Q: What does GGA-PBEsol give for CoNi5 (P2/m)?
A: The net magnetization is 0.79 μB per atom.

Task: estimate the r²SCAN result for hexagonal CoWGe (P-62m, No. 189).
Answer: net magnetization 0.51 μB per atom

Task: estimate the HSE06 result for a (010)-oriented monoclinic Zn3Ni7 surface (C2/m, No. 12) (3.6 Å slab) (remark: doubtful: the cells may be in different spin or electronic states, so their differences needn't come from the stated change).
Answer: net magnetization 0.62 μB per atom

Task: estimate the GGA-PBEsol result for a (001)-oriented monoclinic CoRh surface (P2/m, No. 10) (12.6 Å slab).
Answer: net magnetization 1.07 μB per atom

Q: What does GGA-PBEsol give for orthorhombic DyLiRbCsBr6 (Pmmm, No. 47)?
A: The net magnetization is 0.50 μB per atom.

Task: estimate the GGA-PBEsol result for rhombohedral FeMnLa3Sb3O14 (R-3m, No. 166).
Answer: net magnetization 0.41 μB per atom

Q: What does LDA give for FeCoPt (I4mm)?
A: The net magnetization is 1.48 μB per atom.

Q: What does LDA+U give for a (101)-oriented tetragonal Fe2MnF8 surface (I-42m, No. 121) (13.0 Å slab) (remark: not the ground state)?
A: The net magnetization is 1.36 μB per atom.

Task: estimate the r2SCAN+rVV10 result for rhombohedral CuNiF6 (R-3, No. 148) (remark: doubtful).
Answer: net magnetization 0.12 μB per atom

Q: What does PBEsol+SOC give for trigonal Fe3La2 (P-3m1, No. 164)?
A: The net magnetization is 0.76 μB per atom.

Q: What does HSE06 give for a (100)-oriented tetragonal PdPtCo2 surface (P4/nmm, No. 129) (5.3 Å slab)?
A: The net magnetization is 1.28 μB per atom.

Q: What does GGA-PBEsol give for FeCoNi2 (Pm) (remark: doubtful: it relaxed to a cell whose proportions differ from the given one's by over 8%)?
A: The net magnetization is 1.34 μB per atom.

Q: What does optB88-vdW give for a (101)-oriented tetragonal NiIr2O6 surface (P42/mnm, No. 136) (8.0 Å slab)?
A: The net magnetization is 0.06 μB per atom.

Task: estimate the HSE06 result for monoclinic NiLaO3 (C2/c, No. 15) (remark: doubtful).
Answer: net magnetization 0.20 μB per atom

Q: What does GGA-PBEsol give for a (10-10)-oriented trigonal Al2AgCo surface (P-3m1, No. 164) (9.8 Å slab)?
A: The net magnetization is 0.07 μB per atom.

Q: What does GGA-PBEsol give for a (110)-oriented cubic CeMg surface (Pm-3m, No. 221) (16.0 Å slab) (remark: doubtful)?
A: The net magnetization is 0.47 μB per atom.

Q: What does PBEsol+SOC give for a (10-10)-oriented hexagonal Al6FeSi2 surface (P-62m, No. 189) (5.8 Å slab)?
A: The net magnetization is 0.07 μB per atom.

Task: estimate the LDA result for the (11-20) surface of FeCoNi3 (R3m) (6.1 Å film).
Answer: net magnetization 1.28 μB per atom

Q: What does HSE06 give for a (110) thin film of InCu2Gd (about 9 Å thick, with titanium in place of the outermost gadolinium)?
A: The net magnetization is 1.05 μB per atom.

Task: estimate the r2SCAN+D3(BJ) result for orthorhombic Pt4VTa3 (Fmm2, No. 42).
Answer: net magnetization 0.11 μB per atom

Task: estimate the r²SCAN result for a (101)-oriented tetragonal Mn2GeSe4 surface (I-42m, No. 121) (15.2 Å slab) (remark: not the ground state).
Answer: net magnetization 1.43 μB per atom

Q: What does r²SCAN give for the (110) surface of TiMnFeAl (F-43m) (8.2 Å film) (remark: doubtful)?
A: The net magnetization is 0.87 μB per atom.

Q: What does r²SCAN give for a (11-20)-oriented trigonal NiCo4Fe surface (P3m1, No. 156) (3.7 Å slab) (remark: doubtful: the cells may differ in a second way, such as a distortion that only some of them made, so their differences needn't come from the stated change)?
A: The net magnetization is 1.97 μB per atom.

Task: estimate the HSE06 result for a (100)-oriented orthorhombic IrF4 surface (Fdd2, No. 43) (9.4 Å slab).
Answer: net magnetization 0.40 μB per atom

Task: estimate the TASK result for a (100)-oriented orthorhombic Gd2Te3 surface (Pnma, No. 62) (11.9 Å slab).
Answer: net magnetization 2.80 μB per atom

Task: estimate the GGA-PBEsol result for a (110)-oriented cubic OsLaRa2O6 surface (Fm-3m, No. 225) (12.2 Å slab) (remark: not the ground state).
Answer: net magnetization 0.21 μB per atom

Task: estimate the SOGGA result for NaCl-type BiGd.
Answer: net magnetization 3.49 μB per atom

Task: estimate the optPBE-vdW result for a (010)-oriented orthorhombic CrZr2N3 surface (Immm, No. 71) (9.0 Å slab).
Answer: net magnetization 0.42 μB per atom

Q: What does r²SCAN give for a (100) thin film of Pt7Rh3 (slab thickness ca. 14 Å, Miller indices {110} in the underlying cubic lattice, Ru substitution at the outermost Pt positions)?
A: The net magnetization is 0.55 μB per atom.

Task: estimate the r2SCAN+D3(BJ) result for monoclinic ordered Zr0.5Ti0.5I2.5Br0.5 (Cm, No. 8) (remark: doubtful: the k-mesh, or the interpolation on it, may be too coarse).
Answer: net magnetization 0.10 μB per atom

Q: What does HSE06 give for a (001)-oriented orthorhombic Cu6Au5Mn surface (Immm, No. 71) (11.8 Å slab)?
A: The net magnetization is 0.37 μB per atom.

Task: estimate the r2SCAN+rVV10 result for a (110)-oriented cubic SnFeMn2 surface (F-43m, No. 216) (6.3 Å slab).
Answer: net magnetization 2.61 μB per atom